Simulation summary

Crystal & Case & Theory & Remark & Result \\
\hline
Be-doped polar orthorhombic Hf₀.₅Zr₀.₅O₂ (Pca2₁) with Be on 3.12% of cation sites and charge-compensating vacancies on 1.56% of O sites & (001) epitaxial film, biaxial strain of 0%, alloy modelled by one Zr₁₆Hf₁₅BeO₆₃ SQS, spatially uniform switching by oxygen transit through the metal planes, via Pbcm & PBEsol & not checked against measurements & ferroelectric switching barrier 147.2 meV per formula unit; energy of the switched state relative to the initial state, with the dopant sites unchanged 0.8 meV per formula unit; spontaneous polarization P_s (half the switched charge along c) 71.0 μC/cm² \\
tin-doped ZrO₂ in the polar Pca2_1 phase, Sn on 6.25% of cation sites & film orientation (111), biaxial strain 0%, one Zr₃₀Sn₂O₆₄ SQS, switching path: uniform, polar ↔ spacer layer swap & LDA & not checked against measurements & ferroelectric switching barrier 36.8 meV per formula unit; energy of the switched state relative to the initial state, with the dopant sites unchanged 0.0 meV per formula unit; spontaneous polarization P_s (half the switched charge along c) 55.1 μC/cm² \\
Mg-doped polar orthorhombic Hf₀.₅Zr₀.₅O₂ (Pca2₁) with Mg on 6.25% of cation sites and charge-compensating vacancies on 3.12% of O sites & (001) film, +2% biaxial strain, Hf₁₅Zr₁₅Mg₂O₆₂ SQS cell, homogeneous polarization switching via the tetragonal phase & HSE06 on r²SCAN+rVV10 geometries & not checked against measurements; the tetragonal structure is distorted & ferroelectric switching barrier 30.2 meV per formula unit \\
Eu-doped polar orthorhombic ZrO₂ (Pca2₁) with Eu on 6.25% of cation sites and charge-compensating vacancies on 1.56% of O sites & 0 GPa, one Zr₃₀Eu₂O₆₃ quasirandom supercell, spatially uniform +P to −P switching, tetragonal pathway & r²SCAN & not checked against measurements & ferroelectric switching barrier 27.6 meV per formula unit; energy of the switched state relative to the initial state, with the dopant sites unchanged 16.6 meV per formula unit; spontaneous polarization P_s (half the switched charge along c) 45.7 μC/cm² \\
titanium-doped ZrO₂ in the polar Pca2_1 phase, Ti on 12.5% of cation sites & (111) epitaxial film, biaxial strain of -2%, alloy modelled by one Zr₂₈Ti₄O₆₄ SQS, spatially uniform switching by oxygen transit through the metal planes, via Pbcm & r²SCAN & not checked against measurements & ferroelectric switching barrier 96.5 meV per formula unit; energy of the switched state relative to the initial state, with the dopant sites unchanged -6.0 meV per formula unit; spontaneous polarization P_s (half the switched charge along c) 68.8 μC/cm² \\
Ca-doped polar orthorhombic Hf₀.₅Zr₀.₅O₂ (Pca2₁) with Ca on 6.25% of cation sites and charge-compensating vacancies on 3.12% of O sites & film orientation (111), biaxial strain -2%, one Hf₁₅Zr₁₅Ca₂O₆₂ SQS, switching path: uniform, polar ↔ spacer layer swap & r²SCAN & not checked against measurements & ferroelectric switching barrier 58.6 meV per formula unit; energy of the switched state relative to the initial state, with the dopant sites unchanged 51.9 meV per formula unit; spontaneous polarization P_s (half the switched charge along c) 46.9 μC/cm² \\
Y-doped wurtzite AlN (16.7% of cations replaced), dopants in full columns along [0001] & stress: 0, cell: Al₄₀Y₈N₄₈, polarization reversal path: lowest found without constraints, formula units switched: 48 & LDA & not checked against measurements & ferroelectric switching barrier 77.2 meV per formula unit \\
polar orthorhombic (Pca21) ZrO2 with V on 3.12% of the cation sites and N on 1.56% of the anion sites & stress-free, one quasi-random Zr31VO63N cell, uniform polarization reversal with the polar and spacer layers swapping roles & r²SCAN & not checked against measurements & ferroelectric switching barrier 34.4 meV per formula unit; energy of the switched state relative to the initial state, with the dopant sites unchanged 8.3 meV per formula unit; spontaneous polarization P_s (half the switched charge along c) 47.6 μC/cm² \\